First-principles data

non-crystalline In-Zn oxide of metal composition In:Zn = 1:3, Zn atom (bonded to 4 O; 2.34 Å from the defect) at interstitial H (charge +1; as a hydroxyl; nearest metals Zn at 2.3 Å, Zn at 2.5 Å, In at 2.8 Å, In at 2.8 Å and In at 3.0 Å) by r²SCAN (remark: not checked against measurements; a learned potential made the glass; includes a lasting rearrangement of the glass; without the cell's charged background, about 0.2 eV higher per unit of positive charge; with the core hole its sign may differ) => initial-state Zn 1s binding-energy shift (relative to its element's mean in the defect-free film) -0.14 eV, initial-state Zn 1s binding-energy shift (relative to the same atom without the defect) 0.11 eV
gaseous VCl3(NEt2), name: trichloro(diethylamido)vanadium by B2GP-PLYP-D3(BJ)//ωB97X-D3(BJ) (remark: not checked against measurements; spin-contaminated) => vertical ionization energy 7.96 eV, vertical electron affinity 2.86 eV, adiabatic electron affinity 3.41 eV
niobium disilicide (NbSi<sub>2</sub>) [P6<sub>2</sub>22, no. 180], C40 crystal, stretched in the [2-1-10] direction, cell otherwise free to relax by r²SCAN => Young's modulus (at small strain) 343 GPa
polar Pca2₁ phase of HfO<sub>2</sub> with 6.25 cat.% Al and 3.12 cat.% Mo, zero pressure, one Hf<sub>29</sub>Al<sub>2</sub>MoO<sub>64</sub> SQS by HSE (remark: not checked against measurements) => calculated band gap (counting any defect levels) 3.44 eV